Simulation summary

GaN, (N_i + Sc_Ga) complex, charge 0, spin 1/2, about C1 symmetry, nucleus: Ga with 4 N at 1.93 to 1.96 Å, 4.48 Å from the atom with the most spin
functional: r²SCAN on HSE06 geometries
remark: the isotropic part lacks core polarization; in a test radical the isotropic part was over 25% off the all-electron value
A_iso(⁶⁹Ga): 11.8 MHz
dipolar hyperfine coupling T(⁶⁹Ga) (A∥ = A_iso + 2T): 1.79 MHz

β-Ga2O3, (Mg_Ga + Ge_Ga) complex, charge +1, spin 1/2, on the Ga site with 4 O at a mean 1.84 Å and the Ga site with 6 O at a mean 2.00 Å, about C1 symmetry, nucleus: Ga with 4 O at 1.82 to 1.90 Å, 1.9 Å from the atom with the most spin, the lower in isotropic coupling's size of 2 such
functional: r²SCAN on HSE06 geometries
remark: the isotropic part lacks core polarization; in a test radical the isotropic part was over 25% off the all-electron value
A_iso(⁶⁹Ga): -57.9 MHz
dipolar hyperfine coupling T(⁶⁹Ga) (A∥ = A_iso + 2T): -1.01 MHz

GaAs, Ta_i center, charge +2, spin 3/2, about Td symmetry, nucleus: Ga with 4 As at 2.44 to 2.47 Å, 6.22 Å from the atom with the most spin, mean of 12 alike
functional: DD-PBE0 on HSE06 geometries
remark: the isotropic part lacks core polarization
A_iso(⁶⁹Ga): 3.26 MHz
dipolar hyperfine coupling T(⁶⁹Ga) (A∥ = A_iso + 2T): 0.15 MHz